When neutral interstitial silver (Ag_i) in rhombohedral AgCa2LiCl6 (R3, no. 146) (30-site supercell, all Δμ = 0 relative to the elemental phases) is calculated with DFT-LDA (remark: doubtful: it includes the strain energy of another functional's geometry), the formation energy is 2.54 eV.
We ran DFT (PBEsol) on a neutral Te-on-Zn antisite (site 4 of 5) in CdZn5S4Te2 (P3m1) (36-atom cell, from the pure elements) and found that its formation energy is 2.77 eV.
We ran r2SCAN meta-GGA on a neutral germanium-on-palladium antisite (Ge_Pd) in monoclinic Pd2Sc2Ge3 (P21/m, no. 11) (28-site supercell, all Δμ = 0 relative to the elemental phases) and found that its formation energy is 1.98 eV.
We ran optB88-vdW on a neutral Sn interstitial in TiSnTaS6 (Cm) (27-atom cell, from the pure elements) (remark: doubtful: it includes the strain energy of another functional's geometry) and found that its formation energy is 1.52 eV.
We ran HSE06 hybrid DFT on a neutral lead vacancy (V_Pb) in orthorhombic Cd3PbSeTe3 (Pmm2, no. 25) (32-site supercell, all Δμ = 0 relative to the elemental phases) and found that its formation energy is 1.78 eV.
When a neutral oxygen vacancy (V_O) (next to 3 Mg and 1 Zn) in tetragonal ZnMgO2 (P-421m, no. 113) (32-site supercell, all Δμ = 0 relative to the elemental phases) is calculated with DFT (PBEsol), the formation energy is 5.32 eV.
When a neutral cadmium vacancy (V_Cd) (site 2 of 4) in trigonal Zn2Cd4S5Se (P3m1, no. 156) (36-site supercell, all Δμ = 0 relative to the elemental phases) is calculated with DFT-LDA (remark: doubtful: it includes the strain energy of another functional's geometry), the formation energy is 4.05 eV.
When a neutral molybdenum vacancy (V_Mo) (next to 6 Nb and 2 Ta) in orthorhombic Mo4Nb3Ta (Pmmm, no. 47) (32-site supercell, all Δμ = 0 relative to the elemental phases) is calculated with OFR2 (remark: doubtful: it includes the strain energy of another functional's geometry), the formation energy is 3.29 eV.
When a neutral hydrogen vacancy (V_H) in monoclinic H2Ti6O13 (C2/m, no. 12) (42-site supercell, all Δμ = 0 relative to the elemental phases) is calculated with SevenNet-l3i5 (machine-learned potential), the formation energy is 1.91 eV.
When a neutral H vacancy in NaMgIrH6 (F-43m) (36-atom cell, from the pure elements) is calculated with DFT (PBEsol), the formation energy is 1.64 eV.
We ran HSE06 hybrid DFT on a neutral molybdenum-on-arsenic antisite (Mo_As) (site 1 of 2) in hexagonal Mo3Rb2As3 (P-6m2, no. 187) (32-site supercell, all Δμ = 0 relative to the elemental phases) (remark: doubtful: it includes the strain energy of another functional's geometry) and found that its formation energy is 4.16 eV.
When a neutral sulfur vacancy (V_S) (next to 1 Cd and 3 Zn) in rhombohedral Zn3Cd2S2Te3 (R3m, no. 160) (30-site supercell, all Δμ = 0 relative to the elemental phases) is calculated with PBEsol+D3 (remark: doubtful: it includes the strain energy of another functional's geometry), the formation energy is 3.16 eV.
When a neutral indium vacancy (V_In) (next to 3 As and 1 Sb) in monoclinic Ga3In4As4Sb3 (Cm, no. 8) (42-site supercell, all Δμ = 0 relative to the elemental phases) is calculated with DFT-LDA (remark: doubtful: it includes the strain energy of another functional's geometry), the formation energy is 1.77 eV.
We ran DFT (PBEsol) on a neutral Ag vacancy (site 6 of 6) in Ag11CuSn3Sb (Pmm2) (32-atom cell, from the pure elements) and found that its formation energy is 0.52 eV.
When a neutral hafnium vacancy (V_Hf) in a sheet of TiZrHf2Te8 (36-site supercell, all Δμ = 0 relative to the elemental phases) is calculated with HSE06 hybrid DFT (remark: doubtful: it includes the strain energy of another functional's geometry), the formation energy is 5.47 eV.
We ran DFT-LDA on a neutral oxygen vacancy (V_O) (site 3 of 4) in orthorhombic Zn6CdO7 (Imm2, no. 44) (28-site supercell, all Δμ = 0 relative to the elemental phases) (remark: doubtful: it includes the strain energy of another functional's geometry) and found that its formation energy is 4.03 eV.
We ran r2SCAN meta-GGA on a neutral Cr-on-Co antisite in Nb2Cr3Co (R-3m) (24-atom cell, from the pure elements) and found that its formation energy is 0.23 eV.
We ran DFT (PBEsol) on a neutral scandium vacancy (V_Sc) in orthorhombic CoScP (Pnma, no. 62) (24-site supercell, all Δμ = 0 relative to the elemental phases) and found that its formation energy is 3.63 eV.
When a neutral phosphorus vacancy (V_P) (5-fold site) in orthorhombic Cu4La3P4 (Immm, no. 71) (33-site supercell, all Δμ = 0 relative to the elemental phases) is calculated with HSE06 hybrid DFT (remark: doubtful: it includes the strain energy of another functional's geometry), the formation energy is 3.25 eV.
We ran SOGGA11 on a neutral titanium vacancy (V_Ti) in hexagonal Ti3Zr3Ge2P (P-62m, no. 189) (27-site supercell, all Δμ = 0 relative to the elemental phases) (remark: doubtful: it includes the strain energy of another functional's geometry) and found that its formation energy is 2.39 eV.
When a neutral aluminum-on-arsenic antisite (Al_As) (site 1 of 4) in triclinic Al5InP2As4 (P1, no. 1) (24-site supercell, all Δμ = 0 relative to the elemental phases) is calculated with PET-OMat-S+D3(BJ) (machine-learned potential), the formation energy is 3.59 eV.
We ran DFT (PBEsol) on a neutral O interstitial in zinc-blende InP (F-43m) (32-atom cell, In-rich) and found that its formation energy is -1.25 eV.
We ran PET-OMat-S (machine-learned potential) on a neutral mercury-on-tellurium antisite (Hg_Te) in monoclinic Hg2Cd2S3Te (Pm, no. 6) (32-site supercell, all Δμ = 0 relative to the elemental phases) and found that its formation energy is 1.09 eV.
When a neutral Sb vacancy (site 5 of 8) in In5Al3Sb8 (Pm) (32-atom cell, from the pure elements) is calculated with HSE06 hybrid DFT (remark: doubtful: it includes the strain energy of another functional's geometry), the formation energy is 2.77 eV.
We ran MACE-MPA-0 (machine-learned potential) on a neutral Ag vacancy in Sc4AgCu2Zn (R-3m) (32-atom cell, from the pure elements) and found that its formation energy is 1.20 eV.
We ran HSE06+D3(BJ) on a neutral tellurium vacancy (V_Te) in trigonal ZrHf2S4Te2 (P-3m1, no. 164) (36-site supercell, all Δμ = 0 relative to the elemental phases) (remark: doubtful: it includes the strain energy of another functional's geometry) and found that its formation energy is 3.56 eV.
We ran r2SCAN+D3(BJ)+SOC on a neutral sulfur vacancy (V_S) (site 3 of 10) in monoclinic W4NbS10 (Cm, no. 8) (30-site supercell, all Δμ = 0 relative to the elemental phases) (remark: doubtful: it includes the strain energy of another functional's geometry) and found that its formation energy is 3.46 eV.
When a neutral antimony vacancy (V_Sb) (site 3 of 6) in monoclinic Sb6Se2Te7 (Cm, no. 8) (45-site supercell, all Δμ = 0 relative to the elemental phases) is calculated with DFT-LDA (remark: doubtful: it includes the strain energy of another functional's geometry), the formation energy is 1.73 eV.
We ran HSE06 hybrid DFT on a neutral phosphorus-on-indium antisite (P_In) in orthorhombic Al2GaInP4 (P2221, no. 17) (32-site supercell, all Δμ = 0 relative to the elemental phases) (remark: doubtful: it includes the strain energy of another functional's geometry) and found that its formation energy is 2.87 eV.
We ran DFT (PBEsol) on a neutral gallium-on-copper antisite (Ga_Cu) (site 1 of 2) in monoclinic Ga6Cu6Zr (C2/m, no. 12) (26-site supercell, all Δμ = 0 relative to the elemental phases) and found that its formation energy is 0.60 eV.
We ran HSE06 hybrid DFT on a neutral rhodium-on-scandium antisite (Rh_Sc) (next to 4 Al, 4 Rh and 6 Sc) in tetragonal AlRh2Sc3 (P4/mmm, no. 123) (24-site supercell, all Δμ = 0 relative to the elemental phases) (remark: doubtful: it includes the strain energy of another functional's geometry) and found that its formation energy is 0.51 eV.
We ran rMS-RPBEl on a neutral platinum vacancy (V_Pt) (site 1 of 3) in rhombohedral Cu3Pt5 (R-3m, no. 166) (in the copper-rich limit, using a cell of 32 atoms) (remark: doubtful: it includes the strain energy of another functional's geometry) and found that its formation energy is 1.46 eV.